Calculated properties

- gaseous AlH(OEt), name: ethoxohydridoaluminium: G0W0@ωB97X-D3(BJ)//ωB97X-D3(BJ) (remark: not checked against measurements) EB of occupied level 13 (numbered from the HOMO, degenerate levels grouped) 24.1 eV, EB of occupied level 14 (numbered from the HOMO, degenerate levels grouped) 30.5 eV
- gaseous Ru(CO)2(tBu-dad), name: dicarbonyl(1,4-di-tert-butyl-1,4-diazabutadiene)ruthenium: G0W0@ωB97X-D3(BJ)//ωB97X-D3(BJ) (remark: not checked against measurements; a ground state's spin is unsure) EB of occupied level 13 (numbered from the HOMO, degenerate levels grouped) 12.0 eV, EB of occupied level 14 (numbered from the HOMO, degenerate levels grouped) 12.3 eV, EB of occupied level 15 (numbered from the HOMO, degenerate levels grouped) 13.0 eV, EB of occupied level 16 (numbered from the HOMO, degenerate levels grouped) 13.1 eV, EB of occupied level 17 (numbered from the HOMO, degenerate levels grouped) 13.7 eV, EB of occupied level 18 (numbered from the HOMO, degenerate levels grouped) 13.9 eV